Calculated properties

a-In-Al-O (In:Al = 2:1) containing an H_i defect (averaged across sites) was studied in HSE06 (relaxed in HSE06) (remark: a learned potential made the glass; not checked against measurements; the RPA puts such levels lower in energy; some of its traps are shallow in r2SCAN, and may ionise in a larger cell), where its transition level (-1/+1) below Ec equals -0.47 eV and its energy separation EC − ET for the +1/-1 transition, each charge state having made any downhill hop equals -0.47 eV.